Simulation summary

r2SCAN+rVV10 gives O adsorbed on clean W(110), coverage 21.2 nm⁻² (0.85 nm² supercell) (remark: a rebuilt layer, which a real surface needn't reach; from a provisional projection; this coverage is unstable against its neighbours, or a lower structure was missed) a mean ICOHP of the intact back bonds to W before the modification (lifted surface W bonded to 4 O of the added atoms) of -2.57 eV and a mean ICOHP of the intact back bonds to W after the modification (lifted surface W bonded to 4 O of the added atoms) of -0.21 eV.